DFT results

| compound | system | theory | remark | ΔE_des of the etch product [eV] |
|---|---|---|---|---|
| (111) surface of BaF2 | reaction Ba(OCH3)2* → Ba vacancy + Ba(OCH3)2(g) at a top Ba atom (originally bonded to 7 F), 1.48 nm² cell | r2SCAN+rVV10 | not checked against measurements | 5.72 |